Task: estimate the r2SCAN result for the (010) surface of Ca₃OsN₃ [Cmcm].
Answer: surface energy γ 0.67 J/m2

Q: What does Boltzmann equation in r2SCAN give for Be₂SiO₄ [I4̄2d] (temperature: 300)?
A: The average lattice thermal conductivity at room temperature from the Boltzmann transport equation with r2SCAN is 85.65 W/m-K, the 300 K lattice thermal conductivity (LTC) in the lowest-κ direction from r2SCAN Boltzmann transport calculations is 84.59 W/m-K, the max-to-min anisotropy ratio of the phonon thermal conductivity at room temperature from r²SCAN BTE calculations is 1.02, the mean relative spectral width of the phonon modes at room temperature from Boltzmann transport theory at the r²SCAN level is 0.30 % and the fraction of the phonon thermal conductivity carried by interband tunneling at room temperature (r2SCAN BTE) is 1.03 %.